{"compound": "In4NP3", "space_group": "Amm2", "method": "GFN1-xTB (tight binding)", "mean atomic volume [Å3/atom]": 24}
{"compound": "monoclinic ordered AlAs₀.₅Sb₀.₅", "space_group": "Cm, no. 8", "system": "(100)-plane biaxial strain: -0.8%", "method": "PET-OMat-S (machine-learned potential)", "mean atomic volume [Å3/atom]": 26}
{"compound": "rhombohedral Cr3 Mo3 Si2", "space_group": "R32, no. 155", "method": "DFT (r2SCAN)", "mean atomic volume [Å3/atom]": 13}
{"compound": "trigonal C6 Si5 Ta1", "space_group": "P3m1, no. 156", "method": "PET-OMAD-S (machine-learned potential)", "mean atomic volume [Å3/atom]": 11}